Computed values

formula  system  functional  remark  quadrupole coupling C_Q of ¹⁷O [MHz]
amorphous InGaZnO4 (a-InGaZnO4)  O atom (bonded to 2 In and 1 Ga; 2.98 Å from the defect) at an O vacancy holding one H (charge +1; as H on metal; the missing O was bonded to 2 In and 1 Ga; nearest metals Ga at 1.8 Å, In at 2.2 Å, In at 3.0 Å, Ga at 3.7 Å and Ga at 3.7 Å)  LAK on r²SCAN geometries  such values missed their lab check; a learned potential made the glass  4.78